Calculated properties

r2SCAN gives Y2HfO5 (Cmcm) a volume of 15 Å³/atom.

LDA predicts that the (110) face of L12 Pd3Sn (No. 221) has a work function of 4.9 eV.

PBE0 gives monoclinic GaO3Sc (No. 12) a calculated band gap of 6.1 eV.

PBE0 gives orthorhombic lutetium molybdate (No. 60) a band gap by PBE0 of 6.26 eV.

r2SCAN predicts that the (031) face of orthorhombic Ge4Ta3Zr2 (No. 62) has a work function of 4.4 eV.

r2SCAN predicts that La8Ga2Ti2O19 (P-1) has a density of 5.57 g/cm³, an energy above competing phases of 6 meV/atom and a cohesive energy of 6.69 eV/atom.

HSE06 predicts that trigonal N3Sc2Y (No. 164) has a net magnetic moment of 0.0 μB/atom.

r2SCAN+D4 gives rhombohedral hafnium(I) chloride (No. 166) a density of 8.04 g/cm³, an energy above competing phases of -132 meV/atom and a states at Fermi level of 0.17 per eV per atom.